When a complex of a substitutional Al impurity at the Zr site and a F interstitial defect in monoclinic zirconium dioxide (charge -1, spin 1/2, about C1 symmetry, nucleus: Zr with 7 O at 2.09 to 2.29 Å and 1 F at 2.15 Å, 2.21 Å from the atom with the most spin) is calculated with PBEsol on HSE06 geometries (remark: this charge is never the stable one; the isotropic part lacks core polarization), the Zr-91 spin-dipolar hyperfine constant A_dip (A∥ = A_iso + 2A_dip) is 0.57 MHz.
When a complex of a substitutional N impurity at the O site and a substitutional Y impurity at the Zr site in ordered Hf0.5Zr0.5O2 [Pc] (polar orthorhombic phase, Hf and Zr in alternate (001) planes, charge +3, spin 1/2, on the O site with 1 Hf and 2 Zr at a mean 2.11 Å, about C1 symmetry, nucleus: Zr with 7 O at 2.07 to 2.36 Å, 3.2 Å from the atom with the most spin) is calculated with PBEsol on HSE06 geometries (remark: the isotropic part lacks core polarization), the Zr-91 spin-dipolar hyperfine constant A_dip (A∥ = A_iso + 2A_dip) is -3.41 MHz.